Simulation summary

compound; symmetry; system; theory; remark; surface energy [J/m²]; measured
Cu3Au-type Pt3Mn; -; (111)-oriented surface, 6.8 Å film; DFT (PBE); -; 1.67; -
In5P4As; I-4m2; (100) surface, 6.4 Å film; MACE-MPA-0+D3(BJ) (machine-learned potential); -; 0.76; -
orthorhombic MoB; -; (001)-oriented surface, 9.2 Å film; DFT (PBEsol); -; 3.85; -
face-centered cubic Rh; -; (110)-oriented surface, 5.3 Å film; MEAM (force field); -; 2.92; -
ZrN; P63/mmc; (10-10) surface, 11.0 Å film; PET-OMAD-S (machine-learned potential); -; 1.72; -
rutile TiO2; P42/mnm; (101) surface, 7.4 Å film; Buckingham (force field); -; 1.85; TiO2 (rutile, P42/mnm): mean surface energy 2.2 J/m² (calorimetry)
ZnSiN2; R3m; (11-20)-oriented surface, 6.1 Å film; vdW-DF-cx; doubtful: it includes the strain energy of another functional's geometry; 1.60; -
HfNi2Si2; I4/mmm; (100)-oriented surface, 7.4 Å film; PET-OMAD-S (machine-learned potential); -; 2.26; -
CsO; Immm; (010)-oriented surface, 12.7 Å film; DFT (r2SCAN); -; 0.21; -
ZrSiC2; Pmc21; (010) surface, 12.5 Å film; PET-MAD-S 1.6 (machine-learned potential); -; 2.00; -
SrZn2Ag; P4/mmm; (110) surface, 9.7 Å film; SevenNet-l3i5 (machine-learned potential); -; 0.25; -
monoclinic ZrO2; -; (010)-oriented surface, 5.2 Å film; rigid-ion Morse (force field); -; 3.77; ZrO2 (monoclinic, P21/c): mean surface energy 2.9 J/m² (surface enthalpy, hydrated surface, averaged over facets, calorimetry on nanoparticles)